First-principles data

[PBE] ordered LiBr0.75Cl0.25 in Pm-3m: energy of mixing from LiBr and LiCl in the Fm-3m structure = 11.47 meV/atom